crystal  case  theory  remark  result
amorphous InGaZnO4  In atom (bonded to 6 O at 2.09 to 2.27 Å), defect-free, quenched sample 4  LAK on r2SCAN geometries  such values missed their lab check, which had only other elements; a learned potential made the glass  quadrupole coupling C_Q of ¹¹⁵In -122 MHz
gaseous RuH2Cl⁺  quintet, rearranged, cation of: chlorodihydridoruthenium  PBE0-D3(BJ)//ωB97X-D3(BJ)  the singlet is spin-contaminated, so the true gap may differ much; a ground state's spin is unsure  electronic energy of the singlet relative to the quintet 0.55 eV